Simulation summary

We ran GGA-PBEsol on AgAuAl<sub>2</sub>S<sub>4</sub> [#156] (m/n superlattice, m = 2, n = 2) and found that its average electron effective mass is 0.43 m₀.
We ran r²SCAN on Ca2Mg2TaNbN6 [C2] (1 + 1 superlattice) and found that its average electron effective mass is 0.61 m₀.
We ran rev-vdW-DF2 on Pb2Sn2TeSSe2 [Cm] (2:2 superlattice) (remark: doubtful) and found that its average electron effective mass is 0.21 m₀.
We ran GGA-PBEsol on BaSrGaNbO<sub>6</sub> [#216] (m/n superlattice, m = 1, n = 1) (remark: doubtful) and found that its average electron effective mass is 1.28 m₀.
We ran TASK on LiLuPdGe [F-43m] and found that its average electron effective mass is 0.31 m₀.
When Hf<sub>2</sub>Au<sub>2</sub>InGa [#160] (m/n superlattice, m = 1, n = 1) is calculated with DFT-LDA, the average electron effective mass is 0.34 m₀.
We ran r²SCAN on HgZnS<sub>2</sub> [#8] and found that its average electron effective mass is 0.11 m₀.
When Cd<sub>2</sub>SiGeN<sub>4</sub> [#82] (m/n superlattice, m = 3, n = 3) is calculated with r²SCAN, the average electron effective mass is 0.22 m₀.
When BeMgCdSSe<sub>2</sub> [#25] (m/n superlattice, m = 1, n = 1) is calculated with GGA-PBEsol, the average electron effective mass is 0.18 m₀.
We ran MS0 on In2SeSH2 [Pm] (2 + 2 superlattice) and found that its average electron effective mass is 0.31 m₀.
We ran GGA-PBEsol on Cd<sub>3</sub>Zn<sub>3</sub>Se<sub>2</sub>Te<sub>4</sub> [#6] and found that its average electron effective mass is 0.06 m₀.
When MgSiAsP [#24] (m/n superlattice, m = 1, n = 1) is calculated with HSE, the average electron effective mass is 0.33 m₀.
When YScC<sub>3</sub>N<sub>6</sub> [#8] (m/n superlattice, m = 1, n = 1) is calculated with r²SCAN, the average electron effective mass is 0.93 m₀.
We ran optB88-vdW on Cd<sub>2</sub>Mg<sub>4</sub>S<sub>2</sub>Te<sub>3</sub>Se [#8] and found that its average electron effective mass is 0.15 m₀.
When Cs2CaMgSb2 [P-4m2] is calculated with HSE, the average electron effective mass is 0.20 m₀.
When PbFCl-type LaSeF [P4/nmm] is calculated with GGA-PBEsol, the average electron effective mass is 0.43 m₀.
We ran HSE on chalcopyrite MgSiP<sub>2</sub> [#122] and found that its average electron effective mass is 0.34 m₀.
We ran TPSS on Li<sub>2</sub>Lu<sub>2</sub>Pd<sub>2</sub>SiGe [#156] (m/n superlattice, m = 3, n = 3) and found that its average electron effective mass is 0.33 m₀.
We ran SCAN on Sr2SiGeO6 [Pmma] (2 + 2 superlattice) and found that its average electron effective mass is 0.27 m₀.
We ran GGA-PBEsol on CdZn5Se3S3 [R3] (2 + 2 superlattice) and found that its average electron effective mass is 0.12 m₀.
We ran r²SCAN on LaAlSe<sub>2</sub> [#6] and found that its average electron effective mass is 0.44 m₀.
We ran DFT-LDA on B<sub>2</sub>AsP [#115] (m/n superlattice, m = 3, n = 3) and found that its average electron effective mass is 0.33 m₀.
When ZnSiAsP [#24] (m/n superlattice, m = 1, n = 1) is calculated with HSE (remark: doubtful), the average electron effective mass is 0.34 m₀.
We ran DFT-LDA on Pb<sub>2</sub>Sb<sub>2</sub>O<sub>4</sub>ICl [#38] and found that its average electron effective mass is 0.42 m₀.